Calculated properties

At the r2SCAN+U level, BiFe2ScO6 [R3] shows an electron mass parallel to the c-axis of 41 mₑ.
According to r2SCAN+rVV10, calcium hexafluorophosphate (Ca(PF6)2) [P-4m2] has an electron eff. mass (ab plane) of 0.65 mₑ and an electron mass parallel to the c-axis of 0.68 mₑ.